Computed values

## Na6Au2Ga (R-3m)
r²SCAN results
principal component of the electric field gradient at the gallium site: -5.65 ×10²¹ V/m²
η of the EFG at Ga: 0.00
abs(CQ) for Ga: 23.4 MHz
maximum gallium nuclear quadrupole resonance (NQR) frequency: 11.7 MHz

## Al3Cu2La2 (C2/m)
r²SCAN results
principal component of the electric field gradient at the lanthanum site: 21.9 ×10²¹ V/m²
η of the EFG at La: 0.45
abs(CQ) for La: 109 MHz
maximum lanthanum nuclear quadrupole resonance (NQR) frequency: 22.9 MHz
principal component of the electric field gradient at the copper site: 1.55 ×10²¹ V/m²
η of the EFG at Cu: 0.19